Computed values

* pristine (-111) facet of m-ZrO<sub>2</sub>, surface Zr atom (bonded to 6 O, and to O of the adsorbate; 0.8 Å below the adsorbate-free surface's top heavy atom) beside adsorbed atomic O, coverage 0.75 per nm²: r2SCAN ΔSCF on r2SCAN+rVV10 geometries (remark: its lab check passed, but had no case like this; its calibration, in a metal, may not carry over; less sure for a transition metal in a compound) Zr 3d5/2 BE (vs. E<sub>vac</sub> of the adsorbate-free surface, one-point calibration to experiment) 186.62 eV